formula & space group & case & method & remark & result & lab value \\
\hline
cesium strontium ruthenium oxide Cs$_{2}$SrRuO$_{6}$ & Fm$\bar{3}$m & - & PET-OMat-S (machine-learned potential) & without LO-TO splitting & highest-frequency Γ mode without LO–TO splitting 720 cm-1 & - \\
ordered Sn$_{0.125}$Ge$_{0.125}$Si$_{0.75}$ & P$\bar{4}$2m & +2.4% (001) biaxial strain & HSE06 & - & theoretical bandgap energy 0.72 eV & - \\
intermetallic Sc$_{2}$CoAl$_{8}$ & P4/mmm & - & SCAN & - & N(E) within ~0.4 eV of E$_{F}$ 0.319 states/eV per atom & - \\
β-diniobium nitride & - & - & HSE06 & - & N(E) within ~0.2 eV of E$_{F}$ 0.299 states/eV per atom & - \\
FeSi-type osmium monosilicide & P2$_{1}$3 & - & SOGGA11-X & - & theoretical bandgap energy 2.85 eV & band gap 0.34 eV (cubic FeSi type, 300 K) \\
BeS & P4/nmm & - & PET-OMAD-S+D3(BJ) (machine-learned potential) & - & volume 14.6 Å³/atom & - \\
GaAlBSb3 & Imm2 & - & HSEsol & - & theoretical bandgap energy 0.59 eV & - \\
indium titanium aluminum antimonide InTi$_{2}$AlSb$_{4}$ & R3m & - & r2SCAN & - & volume 28.7 Å³/atom & - \\
strontium gallium tantalum selenide SrGaTaSe$_{5}$ & C2/c & - & M05-2X & - & theoretical bandgap energy 2.46 eV & - \\
MgZnCd2Te4 & Cm & - & r2SCAN & - & mean high-frequency relative permittivity 6.854; mean long-wavelength refractive index 2.618 & - \\
strontium copper hydride SrCuH$_{3}$ & Cmc2$_{1}$ & at a pressure of 2.5 GPa & HISS & - & theoretical bandgap energy 2.52 eV & - \\
GeSi$_{2}$ & I4$_{1}$/amd & uniaxial strain ε = +2% along [100] & LDA & - & theoretical bandgap energy 0.24 eV & - \\